formula & case & functional & minimum O–Si distance reached in the cell [Å] & minimum Si–Si distance reached in the cell [Å] \\
\hline
disilicon dinitride oxide (Si$_2$N$_2$O) & recoiling O atom, sinoite structure, axes c < b < a, bonded to 2 Si, 200-atom cell at 0 K, kicked about 3° off [0-10], 100° from pointing at a bonded neighbour, one trajectory after a recoil of 13.1 eV & r2SCAN molecular dynamics & 1.54 & 2.46 \\